Simulation summary

Te (Pm$\bar{3}$m, No. 221) (-1.5% biaxial strain in the (110) plane) was studied in GGA-PBEsol (remark: doubtful), where its strain-induced change in total energy equals 4.113 meV per atom.
Within GGA-PBEsol, t-ZrO$_2$ (+1% biaxial strain in the (110) plane) is found to have a strain-induced change in total energy of 2.455 meV per atom and a mean biaxial stress (tension positive) of 3.895 GPa.
tetragonal In$_2$S$_3$ (-0.5% biaxial strain in the (001) plane) was studied in MACE-MPA-0+D3(BJ) (machine-learned potential), where its strain-induced change in total energy equals 0.190 meV per atom and its mean biaxial stress (tension positive) equals -0.261 GPa.
A two-dimensional crystal of InSbSeTe$_2$ (+3% biaxial strain in its plane) was studied in PET-MAD-S 1.6+D3(BJ) (machine-learned potential), where its strain-induced change in total energy equals 14.68 meV per atom and its average in-plane stress (tensile positive) equals 2.427 N/m.
Within MACE-MPA-0 (machine-learned potential), TaTi$_2$C$_2$Si (P3m1, No. 156) (+1.5% shear strain between [1-100] and [11-20]) is found to have a strain-induced change in total energy of 1.172 meV per atom and a shearing stress (τ) of 2.041 GPa.
14H-SiC (P3m1, No. 156) (-1.5% biaxial strain in the (10-10) plane) was studied in GGA-PBE (remark: doubtful), where its strain-induced change in total energy equals 8.167 meV per atom.
Within SevenNet-0 (machine-learned potential), InGa2AlO6 (R3) (+1% biaxial strain in the (0001) plane) is found to have a strain-induced change in total energy of 2.516 meV per atom and a mean biaxial stress (tension positive) of 3.839 GPa.
GeSi2 (Cm) (+1.5% uniaxial strain along [001]) was studied in PET-OMat-S (machine-learned potential), where its strain-induced change in total energy equals 1.803 meV per atom and its σ$_{uniaxial}$ (tensile > 0) equals 1.815 GPa.
Within SevenNet-0 (machine-learned potential), PdAgCu$_2$ (P4/mmm, No. 123) (-1.5% biaxial strain in the (001) plane) is found to have a strain-induced change in total energy of 1.550 meV per atom and a mean biaxial stress (tension positive) of -1.234 GPa.
Within SevenNet-l3i5+D3(BJ) (machine-learned potential), willemite-II Si3N4 (I-43d) (-0.5% biaxial strain in the (111) plane) is found to have a strain-induced change in total energy of 0.933 meV per atom and a mean biaxial stress (tension positive) of -3.141 GPa.
Cd$_2$Zn$_3$S$_3$Se$_2$ (R3m, No. 160) (+3% uniaxial strain along [0001], other dimensions held) was studied in r²SCAN, where its strain-induced change in total energy equals 7.148 meV per atom and its σ$_{uniaxial}$ (tensile > 0) equals 3.467 GPa.
Zr$_2$MoN$_3$ (P$\bar{3}$m1, No. 164) (+2% biaxial strain in the (0001) plane) was studied in PET-OMAD-S (machine-learned potential), where its strain-induced change in total energy equals 11.83 meV per atom and its mean biaxial stress (tension positive) equals 8.301 GPa.
In$_6$PAs$_4$Sb (Pm, No. 6) (+1% biaxial strain in the (001) plane) was studied in PET-OMAD-S+D3(BJ) (machine-learned potential), where its strain-induced change in total energy equals 1.933 meV per atom and its mean biaxial stress (tension positive) equals 1.086 GPa.
Within PET-OMAD-S (machine-learned potential), Sc$_2$YInO$_6$ (R3, No. 146) (+1.5% biaxial strain in the (0001) plane, other dimensions held) is found to have a strain-induced change in total energy of 7.118 meV per atom and a mean biaxial stress (tension positive) of 5.980 GPa.
Within GGA-PBEsol, Mg$_2$CdZn$_3$O$_6$ (R3, No. 146) (+2.4% uniaxial strain along [0001]) is found to have a strain-induced change in total energy of 2.437 meV per atom and a σ$_{uniaxial}$ (tensile > 0) of 2.783 GPa.
D022-TiGa$_3$ (I4/mmm, No. 139) (+0.8% biaxial strain in the (100) plane) was studied in PET-OMat-S (machine-learned potential), where its strain-induced change in total energy equals 0.893 meV per atom and its mean biaxial stress (tension positive) equals 1.127 GPa.
V2CO (R-3m) (-4.5% biaxial strain in the (0001) plane, other dimensions held) was studied in SevenNet-l3i5 (machine-learned potential), where its strain-induced change in total energy equals 54.94 meV per atom and its mean biaxial stress (tension positive) equals -19.54 GPa.
Na$_3$As (Fm$\bar{3}$m, No. 225) (-1% uniaxial strain along [110]) was studied in SevenNet-0+D3(BJ) (machine-learned potential), where its strain-induced change in total energy equals 0.136 meV per atom and its σ$_{uniaxial}$ (tensile > 0) equals -0.200 GPa.
Within GGA-PBEsol, Bi$_2$TaNbO$_8$ (Pm, No. 6) (-1.5% uniaxial strain along [100]) is found to have a strain-induced change in total energy of 0.897 meV per atom and a σ$_{uniaxial}$ (tensile > 0) of -1.037 GPa.
Ba$_2$HfZrO$_6$ (P4/mmm, No. 123) (-0.8% biaxial strain in the (110) plane) was studied in GGA-PBEsol, where its strain-induced change in total energy equals 2.161 meV per atom and its mean biaxial stress (tension positive) equals -2.761 GPa.
Within GGA-PBEsol, berthierite (FeSb$_2$S$_4$) (Pnma, No. 62) (+2.4% biaxial strain in the (001) plane) is found to have a strain-induced change in total energy of 8.187 meV per atom and a mean biaxial stress (tension positive) of 2.720 GPa.
HgZnSSe (P3m1) (+1% biaxial strain in the (11-20) plane) was studied in vdW-DF-C09, where its strain-induced change in total energy equals 1.178 meV per atom and its mean biaxial stress (tension positive) equals 0.809 GPa.
Within GGA-PBE, Fe$_2$Co$_2$PtNi (P4mm, No. 99) (+3.6% biaxial strain in the (001) plane, other dimensions held) (remark: doubtful) is found to have a strain-induced change in total energy of 36.49 meV per atom.
Within PET-OMAD-S (machine-learned potential), BaSrTi2O6 (R3m) (+2% biaxial strain in the (0001) plane) is found to have a strain-induced change in total energy of 9.426 meV per atom and a mean biaxial stress (tension positive) of 5.935 GPa.
CdZn$_2$S$_3$ (Imm2, No. 44) (+1% biaxial strain in the (100) plane) was studied in PET-OMat-S+D3(BJ) (machine-learned potential), where its strain-induced change in total energy equals 1.594 meV per atom and its mean biaxial stress (tension positive) equals 1.218 GPa.
M'-YTaO$_4$ (+4.5% shear strain between [010] and [100]) was studied in GGA-PBE, where its strain-induced change in total energy equals 5.061 meV per atom and its shearing stress (τ) equals 2.840 GPa.
Within SevenNet-0+D3(BJ) (machine-learned potential), ZnHgI$_4$ (P$\bar{4}$m2, No. 115) (-2.4% uniaxial strain along [100], other dimensions held) is found to have a strain-induced change in total energy of 2.242 meV per atom and a σ$_{uniaxial}$ (tensile > 0) of -0.810 GPa.
Within GFN1-xTB (tight binding), CoNiSi$_4$ (P4/mmm, No. 123) (+1.5% biaxial strain in the (001) plane, other dimensions held) is found to have a strain-induced change in total energy of 5.191 meV per atom and a mean biaxial stress (tension positive) of 3.708 GPa.
Within PET-OMat-S (machine-learned potential), Ti$_3$Ta$_5$C$_4$ (P3m1, No. 156) (-3% biaxial strain in the (0001) plane, other dimensions held) is found to have a strain-induced change in total energy of 41.53 meV per atom and a mean biaxial stress (tension positive) of -17.67 GPa.
CdPO$_3$ (R3, No. 146) (+1.2% uniaxial strain along [0001]) was studied in GGA-PBEsol, where its strain-induced change in total energy equals 0.204 meV per atom and its σ$_{uniaxial}$ (tensile > 0) equals 0.426 GPa.
Within GGA-PBEsol, a two-dimensional crystal of Sb$_2$Te$_2$Se (+2% biaxial strain in its plane) is found to have a strain-induced change in total energy of 3.176 meV per atom and an average in-plane stress (tensile positive) of 0.636 N/m.
IrCo (P6$_3$/mmc, No. 194) (+1.2% biaxial strain in the (0001) plane) was studied in PET-OMat-S (machine-learned potential) (remark: not the ground state), where its strain-induced change in total energy equals 5.801 meV per atom and its mean biaxial stress (tension positive) equals 5.886 GPa.